{"compound": "β-Si3N4(0001) surface with 6.0 NH2/nm² and 6.0 NH/nm²", "system": "reaction N-H* + V(NMe2)4 → N-V(NMe2)3* + HNMe2 (first ligand exchange), 1.50 nm² cell", "method": "r2SCAN+rVV10", "transition-state interatomic distance of the H–N bond made in the reaction [angstrom]": 1.20, "transition-state interatomic distance of the V–N bond made in the reaction [angstrom]": 2.52, "TS bond length of the N–H bond that is cleaved [angstrom]": 1.41, "TS bond length of the V–N bond that is cleaved [angstrom]": 2.09, "lower bound on the imaginary frequency of the transition state [cm⁻¹]": 808}